Computed values

Calculations on Ta₂Ir₂InSb (I4̄2d) with r²SCAN yield an average on-site harmonic force constant for tantalum of 234 N/m, an average on-site harmonic force constant for iridium of 271 N/m, an average on-site harmonic force constant for indium of 184 N/m and an average on-site harmonic force constant for antimony of 226 N/m. With r2SCAN+U, we obtain for lithium hexafluoromanganate(IV) (P3̄m1) a pressure derivative of the highest mode frequency of 4.6 cm-1/GPa, a Grüneisen parameter of the highest-frequency mode of 0.36, a minimum of −∂ln ωi/∂ln V over modes with ωi ≥ 50 cm-1 of 0.13 and a K of 55 GPa.